Simulation summary

crystal, space group, method, density of states within about 0.2 eV of the Fermi energy [states/eV per atom]
Hf₂V₂CN₃, Cmmm, DFT-PBEsol, 0.525